First-principles data

We ran r2SCAN on a Zn atom (bonded to 4 O; 3.41 Å from the defect) at interstitial H (charge -1; as H on metal; nearest metals In at 1.8 Å, Zn at 2.0 Å, Ga at 2.9 Å, Ga at 3.0 Å and Ga at 3.2 Å) in amorphous InGaZnO4 (a-InGaZnO4) (remark: not checked against measurements; a learned potential made the glass; usually not the lowest form at this charge; includes a lasting rearrangement of the glass; without the cell's charged background, about 0.2 eV higher per unit of positive charge; with the core hole its sign may differ) and found that its Zn 1s binding energy shift in the initial-state approximation, relative to the Zn mean in the pristine film is -0.19 eV and its initial-state Zn 1s core-level binding energy shift relative to the same atom in the defect-free structure is -0.07 eV.